DFT results

We ran r2SCAN on HSE06 geometries on a defect pair of a niobium substitutional on zirconium and a vacant oxygen site in baddeleyite (ZrO2) (charge 0, spin 1/2, on the O site with 4 Zr at a mean 2.21 Å, about C1 symmetry, nucleus: Zr with 6 O at 2.04 to 2.25 Å, 3.46 Å from the atom with the most spin) (remark: hardly checked against measurements for such a metal; the isotropic part is numerically unsure by about 3 MHz; the isotropic part lacks core polarization; in a test radical the isotropic part was over 25% off the all-electron value) and found that its isotropic hyperfine parameter a for zirconium-91 is 5.65 MHz.

We ran r2SCAN on HSE06 geometries on W on Hf's site next to Y on Hf's site in HfZrO4 (space group Pc) (polar orthorhombic phase, Hf and Zr in alternate (001) planes, charge -1, spin 1, about C1 symmetry, nucleus: Zr with 7 O at 2.04 to 2.31 Å, 3.43 Å from the atom with the most spin) (remark: hardly checked against measurements for such a metal; the isotropic part is numerically unsure by about 3 MHz; the isotropic part lacks core polarization; in a test radical the isotropic part was over 25% off the all-electron value) and found that its isotropic hyperfine parameter a for zirconium-91 is -4.00 MHz.